Simulation summary

r2SCAN on r2SCAN+rVV10 geometries gives one H2 molecule in densified amorphous SiO2 (at one cell's bottleneck, in a ring of 6 Si and 6 O atoms, centred 1.82 Å from the nearest atom of the undisturbed glass, closest contact H to O 2.25 Å) (remark: not checked against measurements; the glass is a bond-switching model) an ETS − E_gas for permeation (TS: highest point of the easiest path through the glass, gas: free-gas reference state) of 0.80 eV and a percolation barrier for diffusion through the glass, measured from the deepest site of 0.79 eV. LDA on r2SCAN geometries predicts that slip by 1/2[1-10] on (111) in CdSe (F-43m) (in the glide set) (remark: not checked against measurements) has a γus (normal and lateral relaxation) of 669 mJ/m². r2SCAN+rVV10 gives polar orthorhombic (Pca21) HfO2 with Gd on 6.25% of the cation sites, Sc on 6.25% of the cation sites and compensating vacancies on 3.12% of the O sites (stress-free, one quasi-random Hf28Gd2Sc2O62 cell, uniform polarization reversal with the polar and spacer layers swapping roles) an average displacement of the anions with respect to the cations of 0.501 Å and a path-averaged effective charge of an anion of -1.95 e. r2SCAN on r2SCAN+rVV10 geometries predicts that an Al atom (bonded to 3 C, and to 2 Ni of the surface) of intact adsorbed AlEt3 on pristine (010) facet of Pnma NiSi (smallest lattice constant b) (coverage 0.89 per nm²) (remark: the thin slab distorts; the surface is metastable, as it has a lower form; at best metastable, as a reacted form is lower) has a ground-state QTAIM charge of Al of 2.15 e, a net Bader charge of the core-ionized aluminum atom, core-hole charge included of 1.67 e and an adsorbate's uptake of Bader electrons in response to core ionisation (overstates the charge transfer) of 1.04. PBEsol + Boltzmann transport with a constant relaxation time predicts that CaNiGe (P4/nmm) (r2SCAN structure) (remark: the same calculation in r2SCAN missed its lab check on Hall coefficients for a constant mean free path; so anisotropic that a polycrystal's value can lie far from the mean) has an ordinary RH at 295 K (H ∥ a, low-field limit, negative if electron-like) of 2.07 ×10⁻¹⁰ m³/C, a low-field ordinary Hall coefficient RH at 295 K for B ∥ c of 2.04 ×10⁻¹⁰ m³/C and an ordinary ⟨RH⟩ (295 K, B → 0, orientation average) of 2.06 ×10⁻¹⁰ m³/C. r2SCAN+rVV10 predicts that the reaction NH2(surface) + 1/2 F2(g) → F(surface) + 1/2 N2(g) + H2(g) on GaN(0001), with NH2 on three in four of the top Ga atoms and NH3 on the rest, after replacing 5.7 NH2 per nm² by F (1.05 nm² cell) (remark: not checked against measurements; the polar slab has an unscreened field) has a cumulative average reaction energy up to this coverage, starting from zero of -2.83 eV. LAK on r2SCAN geometries gives a Ga atom (neighbours O at 1.83, 1.83 and 1.86 Å; H at 1.63 Å; nearest metal Zn at 3.09 Å; 1.63 Å from the defect) at an O vacancy holding two H (charge 0; as two H on metals; the missing O was bonded to 1 Ga and 2 Zn; nearest metals Zn at 1.7 Å, Ga at 2.2 Å, Zn at 2.6 Å, Zn at 3.3 Å and Ga at 3.7 Å) in InGaZnO4 (amorphous, low density, 5.53 g/cm³) (remark: such values missed their lab check; a learned potential made the glass; includes a lasting rearrangement of the glass) a quadrupole interaction constant C_Q of the ⁷¹Ga nucleus of 7.2 MHz and an electric-field-gradient (EFG) asymmetry η of 0.83. RPBE gives the Σ13 (320)[001] symmetric tilt grain boundary in bcc W (remark: not checked against measurements) a W_sep of 4.53 J m-2. r²SCAN predicts that a Zn atom (bonded to 3 O and 1 H; to 5 O without the defect; 1.67 Å from the defect) at an O vacancy holding one H (charge +1; as H on metal; the missing O was bonded to 1 Ga and 2 Zn; nearest metals Zn at 1.7 Å, Zn at 1.8 Å, Ga at 2.6 Å, Zn at 3.1 Å and Ga at 3.2 Å) in a-InGaZnO (In:Ga:Zn = 1:1:2) (remark: not checked against measurements; a learned potential made the glass; without the cell's charged background, about 0.2 eV higher per unit of positive charge; with the core hole its sign may differ) has an initial-state zinc 1s core-electron binding energy minus its mean value in the film without defects of 0.15 eV and an initial-state contribution to the Zn 1s binding energy shift, referenced to the same atom with no defect present of 0.78 eV. DD-PBE0 gives substitutional N at the O site in a-InGaZnO with In:Ga:Zn = 1:3:2 (at an O site originally bonded to Ga at 1.82 Å, Zn at 1.99 Å, Zn at 2.00 Å, Zn at 2.02 Å) (remark: a learned potential made the glass; not checked against measurements, and a related check on crystals missed; a single hole may be bound too weakly; one site in one model) an effective electron correlation energy (U) of -0.36 eV. r2SCAN+rVV10 gives a ferroelectric Pca2_1 Hf0.5Zr0.5O2(001) film sandwiched between N-terminated MoN(0001) electrodes under short-circuit conditions (8 cation planes thick, ordered alloy, NiAs-type MoN strained to fit the film, abrupt single-domain model, polarization counted from cubic fluorite, planes counted from the interface that the polarization points away from) (remark: not checked against measurements; the electrode is strained by up to 8.1%; an electrode reconstructed) a N(EF) in cation plane 7 of 0.00058 per eV per cation and a N(EF) in cation plane 8 of 0.0089 per eV per cation. HSE predicts that Os incorporated on the Al sublattice in AlN (in its lowest form at each charge) (remark: not checked against measurements) has a lowest principal value of the defect elastic dipole, q = -1, Fermi energy at the valence-band maximum (expansion positive) of -5.7 eV, a median eigenvalue of Pij for q = -1 and EF = Ev (positive = lattice expansion) of 16.3 eV and a most positive principal value of the elastic dipole tensor for charge state -1, Fermi level pinned at the VBM (positive for an expansive defect) of 16.3 eV. PBEsol on r2SCAN+rVV10 geometries gives N substituting for O at the 180° domain wall on (100) in tetragonal PbTiO3 (with a and b clamped to SrTiO3, charge -1, defect at (0, 0.5, 0.5) of the non-polar parent's cell, one defect per 65 Å² of wall, wall moving held flat) (remark: not checked against measurements; uncorrected for its images' field, which can attract the wall) an activation energy for the domain wall to step through the defect (easier direction) of 0.274 eV, an activation energy of the single wall step that crosses the defect, taken in the harder direction of 0.305 eV, an overall DW propagation barrier across the defect site (easier direction) of 0.357 eV and an overall barrier to wall passage through the defect, higher-barrier direction of 0.357 eV. r2SCAN+rVV10 gives Gd-substituted polar orthorhombic Hf0.5Zr0.5O2 with Gd on 6.25% of cation sites and 1.56% of the O sites vacant to compensate it (clamped to the polar phase's (111) plane at -2% biaxial strain, in its own lowest orientation, one quasi-random Hf15Zr15Gd2O63 cell) a cell volume divided by the number of cation sites of 33.24 Å3 and a (σxx + σyy)/2 with z along the plane normal, tensile positive of -7.7 GPa. HSE gives an interstitial B atom in Ge (remark: a lower state may be missing; the guest may have taken a host atom's site; a further charge may be stable; this method missed its lab check) a maximum stable charge state of 1 e. HSE06 on r2SCAN geometries predicts that an O atom (bonded to 3 Ga; to 4 Ga without the defect; 2.36 Å from the defect) at an O vacancy holding one H (charge -1; as H on metal; the missing O was bonded to 3 Ga; nearest metals Ga at 1.3 Å, Ga at 2.0 Å, Ga at 2.4 Å, Ga at 3.0 Å and Ga at 3.5 Å) in amorphous gallium-zinc oxide (5:1 Ga:Zn) (remark: such values missed their lab check; a learned potential made the glass; metals trap two of the electrons, and in HSE06 such forms are almost never as stable as charge +1) has an electric quadrupole coupling constant C_Q of the O-17 nucleus of 4.87 MHz.